First-principles data

r2SCAN predicts that a Cu substitutional on Si (Cu_Si) in ilmenite-type ZnSiO3 [R-3, rhombohedral] (1 out of 8) has a unit-cell parameter a of 4.778 Å, a unit cell dimension c of 13.75 Å, an average distance from the dopant site to its 6 nearest neighbors of 1.923 Å and a ΔV/V (per-atom volumes) of 1.102 %.
r2SCAN+D3(BJ) predicts that trigonal TiHf2SSe5 [P3m1, trigonal] has a unit-cell parameter a of 3.668 Å and a unit cell dimension c of 18.28 Å.
r2SCAN gives a Cd substitutional on Cu (Cd_Cu) in trigonal Al3CuNiPt [P3m1, trigonal] (1 out of 6) a unit-cell parameter a of 4.218 Å, a unit cell dimension c of 5.177 Å, an average distance from the dopant site to its 14 nearest neighbors of 2.810 Å and a ΔV/V (per-atom volumes) of 1.999 %.
r2SCAN gives orthorhombic Cu7Si [Immm, orthorhombic] a unit-cell parameter a of 5.061 Å, a b-axis length of 5.062 Å, a unit cell dimension c of 7.186 Å, a theoretical density of 8.531 g/cm^3, an average nearest-neighbor distance of 2.530 Å and an average bond length from Si to its 12 closest atoms of 2.534 Å.
r2SCAN gives an Ag substitutional on Si (Ag_Si) in B20 CoSi [P2_13, cubic] (6.25% Ag-doped) a unit-cell parameter a of 4.425 Å, an average distance from the dopant site to its 13 nearest neighbors of 2.614 Å and a ΔV/V (per-atom volumes) of 2.913 %.
r2SCAN gives a Hg substitutional on Au (Hg_Au) in L12 CuAu3 (16.7% Hg-doped) a unit-cell parameter a of 4.045 Å, an average distance from the dopant site to its 12 nearest neighbors of 2.861 Å and a ΔV/V (per-atom volumes) of 2.556 %.
r2SCAN gives As substituting for Bi in BiInS3 [Pnma] (1 in 8) a unit-cell parameter a of 9.444 Å, a b-axis length of 3.911 Å, a unit cell dimension c of 13.30 Å, an average distance from the dopant site to its 6 nearest neighbors of 2.803 Å and a ΔV/V (per-atom volumes) of 0.114 %.
r2SCAN predicts that a Cd substitutional on Zn (Cd_Zn) (site 1 of 4) in monoclinic ordered Mg0.5Zn0.5Se [Cm, monoclinic] (1 out of 8) has a unit-cell parameter a of 27.92 Å, a b-axis length of 4.125 Å, a unit cell dimension c of 7.147 Å, an average distance from the dopant site to its 4 nearest neighbors of 2.626 Å and a ΔV/V (per-atom volumes) of 1.502 %.
r2SCAN predicts that a Co substitutional on Ir (Co_Ir) in trigonal SnIr [P-3m1, trigonal] (1 out of 18) has a unit-cell parameter a of 3.984 Å, a unit cell dimension c of 5.614 Å, an average distance from the dopant site to its 8 nearest neighbors of 2.668 Å and a ΔV/V (per-atom volumes) of -0.656 %.
HSE06 predicts that monoclinic ordered In0.2Al0.8As0.4Sb0.6 [Cm, monoclinic] has a unit-cell parameter a of 14.12 Å, a b-axis length of 4.276 Å, a unit cell dimension c of 10.48 Å, a theoretical density of 4.450 g/cm^3, an average nearest-neighbor distance of 2.567 Å and an angle between the a and c axes of the conventional cell of 119.4 deg.
r2SCAN predicts that hexagonal Pd3Pt3Ti2 [P6_3/mmc, hexagonal] has a unit-cell parameter a of 5.524 Å and a unit cell dimension c of 9.018 Å.
HSE06 predicts that monoclinic NbAlSc2O7 [Cm, monoclinic] has a unit-cell parameter a of 6.354 Å, a b-axis length of 8.888 Å, a unit cell dimension c of 5.156 Å, a theoretical density of 3.734 g/cm^3, an average nearest-neighbor distance of 1.856 Å and an angle between the a and c axes of the conventional cell of 100.6 deg.
HSE06 gives a Cr substitutional on Al (Cr_Al) (6-fold site) in andalusite (Al2SiO5) (1 out of 8) a unit-cell parameter a of 7.781 Å, a b-axis length of 7.903 Å, a unit cell dimension c of 5.602 Å, an average distance from the dopant site to its 6 nearest neighbors of 1.989 Å and a ΔV/V (per-atom volumes) of 0.803 %.
r2SCAN predicts that an In substitutional on Zn (In_Zn) in trigonal Bi2Zn2Ba [P-3m1, trigonal] (1 out of 12) has a unit-cell parameter a of 4.768 Å, a unit cell dimension c of 8.062 Å, an average distance from the dopant site to its 4 nearest neighbors of 2.957 Å and a ΔV/V (per-atom volumes) of 1.904 %.
r2SCAN predicts that S substituting for Br (site 1 of 2) in Sc4BBr3Cl2 [P-1] (1 in 9) has a unit-cell parameter a of 3.642 Å, a b-axis length of 7.398 Å, a unit cell dimension c of 8.612 Å, an average distance from the dopant site to its 4 nearest neighbors of 2.677 Å and a ΔV/V (per-atom volumes) of -2.271 %.
r2SCAN+rVV10 gives a P substitutional on Se (P_Se) (site 1 of 3) in monoclinic ordered W0.25Mo0.75Se1.5Te0.5 [Cm, monoclinic] (1 out of 12) a unit-cell parameter a of 6.733 Å, a b-axis length of 26.46 Å, a unit cell dimension c of 3.367 Å, an average distance from the dopant site to its 3 nearest neighbors of 2.408 Å and a ΔV/V (per-atom volumes) of -1.380 %.
PBEsol predicts that monoclinic Sn2CuCoAgNi3 [Pm, monoclinic] has a unit-cell parameter a of 4.713 Å, a b-axis length of 4.286 Å, a unit cell dimension c of 5.342 Å, a theoretical density of 9.908 g/cm^3, an average nearest-neighbor distance of 2.581 Å and an average bond length from Cu to its 12 closest atoms of 2.660 Å.
HSE06 predicts that a Cr substitutional on Ge (Cr_Ge) (6-fold site) in titanite-type CaGe2O5 [C2/c, monoclinic] (1 out of 8) has a unit-cell parameter a of 6.594 Å, a b-axis length of 8.788 Å, a unit cell dimension c of 6.931 Å, an average distance from the dopant site to its 6 nearest neighbors of 1.912 Å and a ΔV/V (per-atom volumes) of 0.422 %.
r2SCAN gives a Se substitutional on P (Se_P) in tetragonal TiLaPO [P4/nmm, tetragonal] (1 out of 8) a unit-cell parameter a of 4.091 Å, a unit cell dimension c of 9.027 Å, an average distance from the dopant site to its 4 nearest neighbors of 2.608 Å and a ΔV/V (per-atom volumes) of 0.055 %.
r2SCAN gives Sc substituting for Ta (next to 12 Co and 4 Ta) in TiTa3Co8 [P-4m2] (1 in 6) a unit-cell parameter a of 4.771 Å, a unit cell dimension c of 6.739 Å, an average distance from the dopant site to its 16 nearest neighbors of 2.850 Å and a ΔV/V (per-atom volumes) of 0.532 %.
r2SCAN predicts that a Ta substitutional on Zr (Ta_Zr) in tetragonal ZrBaO3 [I4/mcm, tetragonal] (1 out of 8) has a unit-cell parameter a of 5.925 Å, a unit cell dimension c of 8.391 Å, an average distance from the dopant site to its 6 nearest neighbors of 2.021 Å and a ΔV/V (per-atom volumes) of -0.927 %.
r2SCAN gives a Zr substitutional on Hf (Zr_Hf) (site 1 of 2) in rhombohedral ordered Hf0.375Ti0.625N [R-3m, rhombohedral] (16.7% Zr-doped) a unit-cell parameter a of 3.081 Å, a unit cell dimension c of 60.29 Å, an average distance from the dopant site to its 6 nearest neighbors of 2.268 Å and a ΔV/V (per-atom volumes) of 0.240 %.
r2SCAN predicts that a Hf substitutional on Nb (Hf_Nb) in monoclinic VNbSb4 [Cm, monoclinic] (1 out of 6) has a unit-cell parameter a of 10.18 Å, a b-axis length of 3.651 Å, a unit cell dimension c of 8.268 Å, an average distance from the dopant site to its 9 nearest neighbors of 2.955 Å and a ΔV/V (per-atom volumes) of 0.662 %.
r2SCAN gives tetragonal Rh2MnS4 [I4_1/amd, tetragonal] a unit-cell parameter a of 7.079 Å and a unit cell dimension c of 10.01 Å.